Computed values

HfGeSi in Cmcm, compare: mixture by PBEsol against the same mixture → energy in PBEsol above the mixture of its competing phases -11 meV per atom
K3CuMo2O8 in C2/c, compare: mixture by PBEsol against the same mixture → energy in PBEsol above the mixture of its competing phases 58 meV per atom